DFT results

Cu3PSe2S2 in #31 / HSE06 / calculated band gap: 1.58 eV